{"compound": "ordered Hf0.5Zr0.5Pt3", "space_group": "R-3m, no. 166", "method": "DFT (r2SCAN)", "bulk elastic modulus [GPa]": 246}
{"compound": "Cu3PS2Se2", "space_group": "Pmn21, no. 31", "method": "DFT (r2SCAN)", "bulk elastic modulus [GPa]": 79}
{"compound": "MgN2Th", "space_group": "Pnma, no. 62", "method": "DFT (r2SCAN)", "bulk elastic modulus [GPa]": 157}
{"compound": "Nb3WC4", "space_group": "R-3m", "method": "DFT (r2SCAN)", "bulk elastic modulus [GPa]": 318}